r²SCAN+rVV10 predicts that GeSb2S4 [#166] has an energy of formation of -0.12 eV/atom.
DFT-PBEsol predicts that NbB2 (niobium diboride) [#194] (with the lattice vectors of WB2) has a bulk modulus of 368 GPa.
EAM (force field) predicts that Cu3Co5 [#166] (remark: without LO-TO splitting) has a top optical phonon of 307 cm-1.
PET-OMAD-S (machine-learned potential) predicts that Au (gold) (under biaxial strain of -0.75% in the (111) plane) has an energy relative to the unstrained cell of 0.720 meV/atom and a mean in-plane stress, positive in tension of -0.948 GPa.
DFT-PBEsol gives PbGaZn4Ag2Ba2 [#5] (uniaxial strain ∥ [010]: -1.6%) a volume of 23.0 Å³/atom.
PET-OMat-S (machine-learned potential) predicts that Al3In3N3P2As [P1] (remark: without LO-TO splitting) has a top optical phonon of 626 cm-1.
rev-vdW-DF2 gives Mo2W2S5Te3 [#156] (uniaxial strain ∥ [11-20]: -2.4%) (remark: doubtful: the gap is so narrow that the bands may be inverted) a hole mass (harmonic mean over directions) of 1.129 m_e.
DFT-PBEsol gives PtLaSbO6 [#149] (remark: doubtful) a mean electron mass of 1.51 m_e.